{"formula": "ordered Hf₀.₅Zr₀.₅TiSi", "sg": "Cm", "xc": "HSE03", "calculated band-gap energy [eV]": 0.00}
{"formula": "Hf₂TiS₃Se₃", "sg": "P3m1", "xc": "rVV10", "mean atomic volume [Å³/atom]": 23.2}
{"formula": "Ca₂Fe₂Ge₂C", "sg": "C2/m", "xc": "PET-OMat-S (machine-learned potential)", "compression modulus [GPa]": 73}
{"formula": "Y₃Pd₂Al", "sg": "P4/mmm", "xc": "DFT-PBEsol", "remark": "without LO-TO splitting", "highest optical phonon frequency at Γ [cm^-1]": 243}
{"formula": "Ti₂HfRh₃", "sg": "P4/mmm", "xc": "SevenNet-l3i5 (machine-learned potential)", "elastic stiffness constant C44 [GPa]": 40.13, "ν (Hill average)": 0.454, "isotropic aggregate VP [km/s]": 4.394, "polycrystalline transverse sound velocity [km/s]": 1.277, "Debye temperature from elastic constants [K]": 172.6}
{"formula": "LaSc₂LuO₆", "sg": "P3m1", "xc": "r2SCAN+D3(BJ)", "E_f [eV/atom]": -3.70}
{"formula": "ordered Cd₀.₅Hg₀.₅Se₀.₂₅Te₀.₇₅", "sg": "Pmm2", "xc": "DFT-PBEsol", "E_f [eV/atom]": -0.28}
{"formula": "chalcopyrite ZnSiN₂", "xc": "SevenNet-l3i5 (machine-learned potential)", "frequency of the lowest Γ-point optical mode (negative values denote imaginary frequencies) [cm^-1]": 181.4}
{"formula": "Zn2Hg2SeTe3", "sg": "P3m1", "case": "-2.4% biaxial strain in the (10-10) plane, other dimensions held", "xc": "DFT-r2SCAN", "⟨dNN⟩ [Å]": 2.615, "shortest center-to-vertex distance in the Zn coordination polyhedron [Å]": 2.600, "longest center-to-vertex distance in the Zn coordination polyhedron [Å]": 2.648}
{"formula": "RbMgBi", "sg": "P4/nmm", "xc": "mBEEF", "E_f [eV/atom]": -0.52}
{"formula": "Nb₄Mn", "sg": "I4/m", "xc": "r2SCAN+rVV10", "mean atomic volume [Å³/atom]": 16.4}
{"formula": "AgAu5In2", "sg": "I4/mmm", "xc": "PET-MAD-S 1.6 (machine-learned potential)", "mean atomic volume [Å³/atom]": 18.6}
{"formula": "TiSi₅C₆", "sg": "P3m1", "xc": "PBEsol+SOC", "calculated band-gap energy [eV]": 0.93}
{"formula": "HgAlSF", "sg": "P3m1", "xc": "DFT (LDA)", "direction-averaged hole mass mh (harmonic mean) [m_e]": 0.575}
{"formula": "alpha-cristobalite GeO₂", "sg": "P4₁2₁2", "case": "uniaxially strained by +2.25% along [100], zero transverse strain", "xc": "DFT-r2SCAN", "E_strain [meV/atom]": 1.097, "uniaxial stress (tension positive) [GPa]": 1.050}
{"formula": "ordered LaAl₀.₅In₀.₅O₃", "sg": "P2₁/c", "xc": "r2SCAN0+SOC", "calculated band-gap energy [eV]": 6.97}
{"formula": "Ta₂V₂CN", "sg": "P3m1", "xc": "PET-OMAD-S (machine-learned potential)", "E_f [eV/atom]": -0.77}
{"formula": "Cs₂SnHgCl₆", "sg": "R3̄", "xc": "DFT-PBEsol", "E_f [eV/atom]": -1.39}
{"formula": "In3Ga2N4As", "sg": "R3m", "xc": "DFT-r2SCAN", "mean atomic volume [Å³/atom]": 16.0}
{"formula": "Ga3AlAs2Sb2", "sg": "R3m", "xc": "DFT-HSE06", "calculated direct band gap [eV]": 0.266}
{"formula": "LaSeO3F", "sg": "P-1", "case": "-3% uniaxial strain along [001]", "xc": "DFT-PBEsol", "remark": "without LO-TO splitting", "highest optical phonon frequency at Γ [cm^-1]": 824}
{"formula": "BaSrHf₃Se₈", "sg": "Cm", "xc": "DFT-r2SCAN", "frequency of the lowest Γ-point optical mode (negative values denote imaginary frequencies) [cm^-1]": 50.09}
{"formula": "ScInGaAl", "sg": "Pmmm", "xc": "RPA@r2SCAN", "E_f [eV/atom]": -0.39}
{"formula": "Ta₆CN₂", "sg": "P3̄1m", "xc": "DFT-r2SCAN", "mean atomic volume [Å³/atom]": 13.4}